DFT results

Compound  Symmetry  System  experiment  Method  Remark  Result
SnS2  I-42d  (110) surface, 9.7 Å film  -  r²SCAN  -  surface energy 0.60 J/m²
ZrPtSi  Pnma  (0 0 1) face, 3.8 Å thick  -  PET-OMAD-S (machine-learned potential)  -  surface energy 2.19 J/m²
Sn4S5Se3  P1  I(Se) (site 1 of 3), 1/6 substitution  -  PBE+D3(BJ)  -  lattice constant a 3.749 Å; lattice constant b 6.501 Å; lattice constant c 12.51 Å; mean distance from the doped site to its 3 nearest neighbours 3.033 Å; change in volume per atom 2.786 %
Al3Sn  I4/mmm  (1 0 0) face, 4.3 Å thick  -  revPBE+SOC  doubtful: it includes the strain energy of another functional's geometry  surface energy 0.44 J/m²
In6P5As  Cm  -  -  PBEsol  -  lowest optical phonon at the zone centre (negative if imaginary) 49.71 cm⁻¹
Al4Te2SeS  -  two-dimensional structure  -  PBEsol  doubtful  ionization energy 5.02 eV
W2MoSi6  Fmmm  (010) surface, 15.7 Å film  -  r²SCAN  -  density of states within about 0.2 eV of the Fermi level 0.250 states/eV per atom
MgAl  R-3m  In substituting for Al, 1 in 16  -  PBE  -  lattice constant a 3.080 Å; lattice constant c 14.49 Å; mean distance from the doped site to its 12 nearest neighbours 3.112 Å; change in volume per atom 1.591 %
PbSi3C3Sn  P3m1  two-dimensional structure, layer number N = 1  -  rev-vdW-DF2  doubtful  work function 4.29 eV
LiAuI4  P21/c  sheet, 1 layer  -  PBE+D3(BJ)  -  electron affinity 5.20 eV
CrTaO4  I4_1md  -  -  PBE  -  largest spin moment on one atom 2.941 μB
MgAu2PbSn2  R3m  Ge(Sn) (3-fold site), Ge doping level: 7.14%  -  LDA  -  density of states within about 0.4 eV of the Fermi level 0.389 states/eV per atom
CdIn3  P63/mmc  (0001) surface, 13.5 Å film  -  PBE  -  surface energy 0.32 J/m²
Fe2CoNi  Pmmm  (1 1 0) face, 8.1 Å thick  -  LDA  -  theoretical band gap 0.00 eV
Ga3AlN4  Cmmm  C(N) (next to 1 Al and 5 Ga), C doping level: 6.25%  -  LDA  doubtful  net spin moment of the cell 0.167 μB; largest spin moment on one atom 0.037 μB
zinc-blende GaAs  F-43m  Te substituting for As, 1 in 16  -  PBE  -  lattice constant a 5.800 Å; mean distance from the doped site to its 4 nearest neighbours 2.734 Å; change in volume per atom 2.948 %
IrPdGe  P4/nmm  -  -  PBE  -  lattice constant a 3.894 Å; lattice constant c 6.338 Å
Hg6Si2O7  C2/m  Ge(Si), 1/4 substitution  -  LDA  doubtful: it includes the strain energy of another functional's geometry  substitution energy 3.99 eV
K2ReI6  Fm-3m  -  -  SevenNet-0 (machine-learned potential)  -  formation energy -0.80 eV per atom
Al3In  Pm-3m  -  -  TPSS  -  theoretical band gap 0.00 eV
BiTeCl  P6_3mc  two-dimensional structure, 3-layer slab  -  r2SCAN+D3(BJ)  -  mean distance to the nearest neighbour 2.968 Å; height between the outermost atoms 16.00 Å; mean spacing of the layers 6.323 Å
Rb2AgInBrCl5  I4mm  -  -  PET-MAD-S 1.6 (machine-learned potential)  -  formation energy -1.61 eV per atom
C  -  P(C) in a sheet, P doping level: 5.56%  -  PBE+D3  -  net spin moment of the cell 1 μB; largest spin moment on one atom 0.191 μB
zinc-blende CdSe  F-43m  (1 1 0) face, 4.4 Å thick  CdSe (wurtzite, P63mc): electron affinity = 4.95 eV (300 K)  HSE06@PBE  -  electron affinity 3.62 eV